Calculated properties

Task: estimate the DFT-LDA result for Hf4GaO8 (F-43m).
Answer: average DOS within approximately ±0.4 eV of the Fermi level 0.228 states/eV per atom

Measurements on unstrained CdSe (α, P63mc) find a band gap of 1.74 eV (298 K).
Task: estimate the AM05 result for cadmium selenide (Fm-3m) (uniaxial [001] strain of +0.75%).
Answer: calculated energy gap 0.00 eV

Q: What does r²SCAN-L give for Ti6Ge2Ta (P-62m)?
A: The enthalpy of formation is -0.25 eV/atom.

Task: estimate the DFT-LDA result for MoCr2Ge (Ama2).
Answer: average DOS within approximately ±0.2 eV of the Fermi level 0.716 states/eV per atom